monoclinic HfO2 (space group P21/c, monoclinic), Ta at the Hf position complexed with N at the O position, most stable geometry for each charge state by DD-r2SCAN (remark: the pair may not be bound; the supercell may bias an open shell's anisotropy; not checked against measurements) => lowest principal value of the elastic dipole tensor for q = +3, E_F = E_VBM (positive = expansive) -6.5 eV, middle of the three eigenvalues of the elastic dipole P, charge state q = +3, Fermi level pinned at the VBM, P > 0 for expansion 0.3 eV, elastic dipole tensor, max. principal value (q = +3, E_F at VBM, > 0 for expansion) 9.0 eV
cubic CaF2 (space group Fm-3m, cubic), Ca vacancy defect complexed with Al at the Ca position, lowest-energy state along the hop path by DFT (r2SCAN) (remark: a rival form or path lies close; not checked against measurements) => lowest principal value of the elastic dipole tensor for q = -1, E_F = E_VBM (positive = expansive) 3.2 eV, middle of the three eigenvalues of the elastic dipole P, charge state q = -1, Fermi level pinned at the VBM, P > 0 for expansion 4.7 eV, elastic dipole tensor, max. principal value (q = -1, E_F at VBM, > 0 for expansion) 6.2 eV
wurtzite AlN (space group P63mc, hexagonal), Y at the Al position complexed with Be at the Al position, most stable geometry for each charge state by DFT (r2SCAN) (remark: not checked against measurements) => lowest principal value of the elastic dipole tensor for q = -1, E_F = E_VBM (positive = expansive) 0.5 eV, middle of the three eigenvalues of the elastic dipole P, charge state q = -1, Fermi level pinned at the VBM, P > 0 for expansion 16.9 eV, elastic dipole tensor, max. principal value (q = -1, E_F at VBM, > 0 for expansion) 18.8 eV
wurtzite GaN, Li at the Ga position complexed with Ge at the Ga position, most stable geometry for each charge state by HSEsol (remark: not checked against measurements) => lowest principal value of the elastic dipole tensor for q = +1, E_F = E_VBM (positive = expansive) -1.1 eV, middle of the three eigenvalues of the elastic dipole P, charge state q = +1, Fermi level pinned at the VBM, P > 0 for expansion 2.7 eV, elastic dipole tensor, max. principal value (q = +1, E_F at VBM, > 0 for expansion) 6.7 eV
alpha-quartz SiO2, S at the O position complexed with P at the Si position, most stable geometry for each charge state by hybrid DFT (HSE06) (remark: the pair may not be bound; the supercell may bias an open shell's anisotropy; not checked against measurements) => lowest principal value of the elastic dipole tensor for q = +2, E_F = E_VBM (positive = expansive) -4.2 eV, middle of the three eigenvalues of the elastic dipole P, charge state q = +2, Fermi level pinned at the VBM, P > 0 for expansion -1.9 eV, elastic dipole tensor, max. principal value (q = +2, E_F at VBM, > 0 for expansion) 4.3 eV
m-ZrO2, vanadium at the Zr position, most stable geometry for each charge state by DFT (r2SCAN) (remark: not checked against measurements) => lowest principal value of the elastic dipole tensor for q = +1, E_F = E_VBM (positive = expansive) -14.4 eV, middle of the three eigenvalues of the elastic dipole P, charge state q = +1, Fermi level pinned at the VBM, P > 0 for expansion -5.8 eV, elastic dipole tensor, max. principal value (q = +1, E_F at VBM, > 0 for expansion) 3.1 eV
hexagonal La2O3 (space group P-3m1, trigonal), La vacancy defect complexed with Hf at the La position, most stable geometry for each charge state by DFT (r2SCAN) (remark: not checked against measurements) => lowest principal value of the elastic dipole tensor for q = -2, E_F = E_VBM (positive = expansive) -0.7 eV, middle of the three eigenvalues of the elastic dipole P, charge state q = -2, Fermi level pinned at the VBM, P > 0 for expansion 4.2 eV, elastic dipole tensor, max. principal value (q = -2, E_F at VBM, > 0 for expansion) 5.5 eV
corundum (Al2O3), N at the O position complexed with Cl at the O position, most stable geometry for each charge state by DD-r2SCAN (remark: not checked against measurements) => algebraically smallest eigenvalue of P_ij, the elastic dipole tensor, in the 0 charge state (positive if the crystal expands) 15.6 eV, middle principal value of the elastic dipole tensor P_ij at q = 0 (positive = expands the crystal) 24.3 eV, largest principal value of the elastic dipole tensor in charge state 0 (positive for lattice expansion) 31.5 eV
zinc-blende ZnS (space group F-43m), Al on Zn's site next to a vacancy of S, in its lowest form at each charge by hybrid DFT (HSE06) (remark: not checked against measurements) => lowest principal value of the elastic dipole tensor for q = -1, E_F = E_VBM (positive = expansive) -11.8 eV, middle of the three eigenvalues of the elastic dipole P, charge state q = -1, Fermi level pinned at the VBM, P > 0 for expansion -11.1 eV, elastic dipole tensor, max. principal value (q = -1, E_F at VBM, > 0 for expansion) -2.1 eV
zircon-type ZrSiO4, Si vacancy defect complexed with F at the O position, most stable geometry for each charge state by DFT (r2SCAN) (remark: the supercell may bias an open shell's anisotropy; not checked against measurements) => algebraically smallest eigenvalue of P_ij, the elastic dipole tensor, in the 0 charge state (positive if the crystal expands) -0.1 eV, middle principal value of the elastic dipole tensor P_ij at q = 0 (positive = expands the crystal) 3.5 eV, largest principal value of the elastic dipole tensor in charge state 0 (positive for lattice expansion) 7.6 eV
ordered Hf0.5Zr0.5O2 (space group Pc, monoclinic), Sc at the Hf position complexed with C at the O position, alloy with ordered site occupancies, energetically preferred defect structure taken separately for each charge by hybrid DFT (HSE06) (remark: the spin is unsure; not checked against measurements) => lowest principal value of the elastic dipole tensor for q = +1, E_F = E_VBM (positive = expansive) -0.3 eV, middle of the three eigenvalues of the elastic dipole P, charge state q = +1, Fermi level pinned at the VBM, P > 0 for expansion 6.5 eV, elastic dipole tensor, max. principal value (q = +1, E_F at VBM, > 0 for expansion) 8.3 eV
zircon-type HfSiO4, Si-on-Hf antisite complexed with a Si-on-Hf antisite, most stable geometry for each charge state by DFT (r2SCAN) (remark: not checked against measurements) => lowest principal value of the elastic dipole tensor for q = -2, E_F = E_VBM (positive = expansive) 13.5 eV, middle of the three eigenvalues of the elastic dipole P, charge state q = -2, Fermi level pinned at the VBM, P > 0 for expansion 14.9 eV, elastic dipole tensor, max. principal value (q = -2, E_F at VBM, > 0 for expansion) 24.8 eV
4H-SiC, C vacancy defect complexed with S at the C position, most stable geometry for each charge state by DD-r2SCAN (remark: not checked against measurements) => algebraically smallest eigenvalue of P_ij, the elastic dipole tensor, in the 0 charge state (positive if the crystal expands) -7.2 eV, middle principal value of the elastic dipole tensor P_ij at q = 0 (positive = expands the crystal) 20.0 eV, largest principal value of the elastic dipole tensor in charge state 0 (positive for lattice expansion) 24.1 eV
beta-Si3N4, P at the Si position complexed with Mg at the Si position, most stable geometry for each charge state by hybrid DFT (HSE06) (remark: the supercell may bias an open shell's anisotropy; not checked against measurements) => algebraically smallest eigenvalue of P_ij, the elastic dipole tensor, in the 0 charge state (positive if the crystal expands) 7.4 eV, middle principal value of the elastic dipole tensor P_ij at q = 0 (positive = expands the crystal) 10.7 eV, largest principal value of the elastic dipole tensor in charge state 0 (positive for lattice expansion) 12.6 eV
cubic Y2O3, Y vacancy defect complexed with In at the Y position, lowest-energy state along the hop path by DFT (r2SCAN) (remark: a rival form or path lies close; not checked against measurements) => lowest principal value of the elastic dipole tensor for q = -3, E_F = E_VBM (positive = expansive) 4.4 eV, middle of the three eigenvalues of the elastic dipole P, charge state q = -3, Fermi level pinned at the VBM, P > 0 for expansion 6.1 eV, elastic dipole tensor, max. principal value (q = -3, E_F at VBM, > 0 for expansion) 15.6 eV
cubic Sc2O3, N at the O position complexed with F at the O position, most stable geometry for each charge state by DFT (r2SCAN) (remark: the supercell may bias an open shell's anisotropy; not checked against measurements) => lowest principal value of the elastic dipole tensor for q = +1, E_F = E_VBM (positive = expansive) 2.5 eV, middle of the three eigenvalues of the elastic dipole P, charge state q = +1, Fermi level pinned at the VBM, P > 0 for expansion 3.7 eV, elastic dipole tensor, max. principal value (q = +1, E_F at VBM, > 0 for expansion) 5.9 eV